DFT results

At the r²SCAN+rVV10 level, Bi2CuSnSe5 (Cmc21) shows a ΔEf of -0.35 eV/atom.

At the r²SCAN+rVV10 shifted to the HSE06 gap level, CdCaBaAs₂ (Cmc2₁) shows a theoretical energy difference ΔE (absorption onset minus band gap) of 0.17 eV, a direct optical absorption onset E_onset at 10 μm⁻¹ of 2.28 eV, a direct optical absorption coefficient α at λ = 589 nm of 5.9 per μm and an ideal PCE at 0.5 μm absorber thickness (direct transitions only) of 27.5 %.